First-principles data

| Compound | Space group | Method | Remark | E_mix (ref. ScInO3 and GaInO3, both R3c) [meV per atom] |
|---|---|---|---|---|
| ScGaIn2O6 | R3, rhombohedral | HSE06 hybrid DFT | doubtful: it includes the strain energy of another functional's geometry | 4.469 |